First-principles data

Compound  Case  Theory  Remark  Energy change on dissociation at 0 K [eV]
gas-phase dissociation ZnEt(iBu)⁺ → ZnEt⁺ + iBu  -  ωB97M-V//ωB97X-D3(BJ)  not checked against measurements  1.84
dissociation of CHClI⁻ into CHI and Cl⁻ in the gas phase  -  ωB97M-V//ωB97X-D3(BJ)  not checked against measurements; a ground state's spin is unsure  1.81
gas-phase dissociation AlH2(iPr)⁻ → AlH(iPr) + H⁻  -  ωB97M-V//ωB97X-D3(BJ)  not checked against measurements  3.05
the gas-phase dissociation WCl5(SMe)⁻ → WCl4(SMe) + Cl⁻  -  ωB97M-V//ωB97X-D3(BJ)  not checked against measurements; far from the other functionals  2.25
gas-phase dissociation WEtCl5⁺ (rearranged) → WEtCl4 + Cl⁺  -  ωB97M-V//ωB97X-D3(BJ)  not checked against measurements  7.63
gas-phase dissociation Ir(CNMe)⁻ → Ir + CNMe⁻ (as loosely held pieces)  CNMe: methyl isocyanide  ωB97M-V//ωB97X-D3(BJ)  not checked against measurements; unsure, as CCSD(T) disagrees; includes a large, rough spin-orbit shift  3.28
the gas-phase dissociation Hf(NMe2)(OMe)⁺ → Hf(OMe)⁺ + NMe2  -  ωB97M-V//ωB97X-D3(BJ)  not checked against measurements  3.90
the gas-phase dissociation SnCl(OH)⁻ → SnCl + OH⁻  -  ωB97M-V//ωB97X-D3(BJ)  not checked against measurements  3.33
BiF⁻ + F dissociation channel of isolated BiF2⁻  -  ωB97M-V//ωB97X-D3(BJ)  not checked against measurements; a ground state's spin is unsure  4.10
the gas-phase dissociation SnCl3Br⁺ → SnCl2Br + Cl⁺  -  ωB97M-V//ωB97X-D3(BJ)  not checked against measurements  5.71
breakup of the free SiS⁺ molecular ion into atomic silicon and S⁺  -  ωB97M-V//ωB97X-D3(BJ)  not checked against measurements  6.57
the gas-phase dissociation BMe2Br⁺ → BMe2⁺ + Br  -  ωB97M-V//ωB97X-D3(BJ)  not checked against measurements  0.39
gas-phase dissociation AlF3(NCMe)⁻ → AlF2(NCMe)⁻ (as loosely held pieces) + F  NCMe: acetonitrile  ωB97M-V//ωB97X-D3(BJ)  not checked against measurements  6.26
gas-phase dissociation BCl2(OPh)⁺ → BCl(OPh) + Cl⁺  -  ωB97M-V//ωB97X-D3(BJ)  not checked against measurements  9.47
reaction NbI⁻(g) → Nb(g) + I⁻(g)  -  ωB97M-V//ωB97X-D3(BJ)  not checked against measurements; a ground state's spin is unsure  1.43
gas-phase dissociation TaF5(C2H4)⁺ (in loosely held pieces) → TaF4(C2H4)⁺ + F  -  ωB97M-V//ωB97X-D3(BJ)  not checked against measurements; DFT may falsely share the charge between the ion's pieces  2.82